{"compound": "orthorhombic BaPbTi2O6", "space_group": "Pmm2, no. 25", "method": "PBE", "remark": "doubtful", "electron effective mass [mₑ]": 0.86}